First-principles data

With HISS, we obtain for Bi at the S position (Bi_S) in LiSbS in P2₁/m (substitution level 1/8) a computed energy gap between occupied and unoccupied states of 0.167 eV, a net spin magnetisation per cell of 1 Bohr magnetons and a largest on-site spin moment of 0.346 Bohr magnetons. With HSE06, we obtain for Ta substituting for Sr in SrCaGe in P31m (1 in 9) a computed energy gap between occupied and unoccupied states of 0.149 eV, a net spin magnetisation per cell of 1 Bohr magnetons and a largest on-site spin moment of 0.117 Bohr magnetons. With WC, we obtain for a neutral Pt monovacancy (V_Pt) (site 1 of 3) in PtSe in P4₂/m (32-atom simulation cell) a computed energy gap between occupied and unoccupied states of 0.000 eV. Calculations on Si at the Sb position (Si_Sb) (site 3 of 4) in InAl₅As₂Sb₄ in P3m1 (substitution level 1/12) with AM05 yield a computed energy gap between occupied and unoccupied states of 0.000 eV. Calculations on Pb at the Si position (Pb_Si) (site 4 of 5) in ordered Sn₀.₀₆₂₅Si₀.₄₃₇₅Ge₀.₅ in Pmm2 (substitution level 1/14) with PBEsol yield a computed energy gap between occupied and unoccupied states of 0.105 eV. With LDA, we obtain for a neutral As monovacancy (V_As) (site 5 of 7) in In₃Al₄As₇ in Cm (42-atom simulation cell) (remark: doubtful: the moment doesn't fit the electron count, so bands are partly filled on this k-mesh) a computed energy gap between occupied and unoccupied states of 0.000 eV. Calculations on Cl at the S position (Cl_S) (site 2 of 3) in La₃AgSnS₇ in P6₃ (substitution level 1/14) with GW (G₀W₀@r2SCAN) yield a computed energy gap between occupied and unoccupied states of 1.233 eV. Calculations on SrCuAs in I4₁md with PBEsol+D3(BJ) yield a computed energy gap between occupied and unoccupied states of 0.000 eV. With HSE06, we obtain for a neutral In self-interstitial (Inᵢ) in In₆AlAs₅Sb₂ in P1 (28-atom simulation cell) a computed energy gap between occupied and unoccupied states of 0.000 eV. Calculations on P substituting for Se (site 1 of 6) in Cd4GeSe6 in Cc (1 in 24) with PBEsol yield a computed energy gap between occupied and unoccupied states of 0.123 eV. Calculations on a neutral O vacancy (site 2 of 8) in SrUSe2O8 in P-1 (24-atom cell) with DSH yield a computed energy gap between occupied and unoccupied states of 3.675 eV, a net spin magnetisation per cell of 2 Bohr magnetons and a largest on-site spin moment of 1.994 Bohr magnetons. Calculations on vanadium at the Sr position in tetragonal strontium titanate in I4/mcm (substitution level 1/8) with HSE06 yield a computed energy gap between occupied and unoccupied states of 1.437 eV and a net spin magnetisation per cell of 3 Bohr magnetons. With r2SCAN, we obtain for Mn substituting for Ni in Ca2NiWO6 in P21/c (1 in 4) a computed energy gap between occupied and unoccupied states of 0.592 eV. With PBE0, we obtain for K substituting for Sr in LiSrBO3 in P21/c (1 in 4) a computed energy gap between occupied and unoccupied states of 0.000 eV, a net spin magnetisation per cell of 1 Bohr magnetons and a largest on-site spin moment of 0.220 Bohr magnetons. With AK13, we obtain for Pd substituting for Ni (site 3 of 3) in PtNi3O6 in R3 (1 in 12) a computed energy gap between occupied and unoccupied states of 0.000 eV. With r2SCAN+rVV10, we obtain for a neutral H monovacancy (V_H) (10-fold site) in HfSeH₂ in R3̄m (32-atom simulation cell) a computed energy gap between occupied and unoccupied states of 0.000 eV. Calculations on a neutral F self-interstitial (Fᵢ) in ScMnF₅ in C2/c (28-atom simulation cell) with DD-RSH-CAM yield a computed energy gap between occupied and unoccupied states of 3.604 eV, a net spin magnetisation per cell of 19 Bohr magnetons and a largest on-site spin moment of 4.460 Bohr magnetons. Calculations on Ga substituting for Al in In3AlPAs3 in Pmm2 (1 in 4) with PBEsol yield a computed energy gap between occupied and unoccupied states of 0.162 eV. With SOGGA, we obtain for Cr at the Cu position (Cr_Cu) in anti-ReO3 copper nitride (substitution level 1/24) (remark: doubtful: the moment doesn't fit the electron count, so bands are partly filled on this k-mesh) a computed energy gap between occupied and unoccupied states of 0.000 eV. Calculations on Sn₄Ge₃Si₅ in P3m1 with HSE06 yield a computed energy gap between occupied and unoccupied states of 0.080 eV. Calculations on Bi at the Hf position (Bi_Hf) in hafnium trisulfide in P2₁/m (substitution level 1/8) with DD-r2SCANH (remark: doubtful: the k-points may have missed a band edge, or a crossing of bands) yield a computed energy gap between occupied and unoccupied states of 0.436 eV. Calculations on a neutral Cu monovacancy (V_Cu) in copper(III) fluoride in P6₃22 (24-atom simulation cell) with r2SCAN (remark: doubtful) yield a computed energy gap between occupied and unoccupied states of 0.588 eV. Calculations on a neutral B self-interstitial (Bᵢ) in RaB₂SnO₆ in R3̄ (40-atom simulation cell) with PBEsol0 (remark: doubtful: the cell's symmetry or starting geometry may have kept it from a lower structure) yield a computed energy gap between occupied and unoccupied states of 0.000 eV. With PBEsol, we obtain for Sb at the Al position (Sb_Al) in RuAl₂ in I4/mmm (substitution level 1/32) a computed energy gap between occupied and unoccupied states of 0.000 eV. With optB86b-vdW, we obtain for Ir substituting for Zn in stannite Cu2ZnGeS4 in I-42m (1 in 4) a computed energy gap between occupied and unoccupied states of 0.000 eV. With HSE06, we obtain for Se at the O position (Se_O) (site 2 of 4) in β-copper(II) orthovanadate (substitution level 1/16) (remark: not the ground state) a computed energy gap between occupied and unoccupied states of 1.871 eV, a net spin magnetisation per cell of 5.999 Bohr magnetons and a largest on-site spin moment of 0.735 Bohr magnetons. Calculations on Cd at the Zn position (Cd_Zn) in ordered Hg₀.₈Zn₀.₂Se in I4̄m2 (substitution level 1/5) with r2SCAN+D4 yield a computed energy gap between occupied and unoccupied states of 0.000 eV. With r2SCAN+D3(BJ), we obtain for Ge at the N position (Ge_N) in PNF₂ in Cmc2₁ (substitution level 1/8) a computed energy gap between occupied and unoccupied states of 1.368 eV. Calculations on Cd at the Au position (Cd_Au) in CsAuNH₃ in C2/c (substitution level 1/8) with HSE06 yield a computed energy gap between occupied and unoccupied states of 0.000 eV. Calculations on a neutral Ni monovacancy (V_Ni) in Ti₂PtNiGe₂ in P4̄m2 (24-atom simulation cell) with r2SCAN yield a computed energy gap between occupied and unoccupied states of 0.148 eV. With WC, we obtain for a neutral Cu-on-In antisite in CuInS2 in R3m (28-atom cell) a computed energy gap between occupied and unoccupied states of 0.000 eV. Calculations on a neutral F monovacancy (V_F) (site 2 of 2) in CsH₄MnO₂F₄ in C2/c (24-atom simulation cell) with DD-RSH-CAM yield a computed energy gap between occupied and unoccupied states of 7.018 eV, a net spin magnetisation per cell of 9 Bohr magnetons and a largest on-site spin moment of 4.693 Bohr magnetons.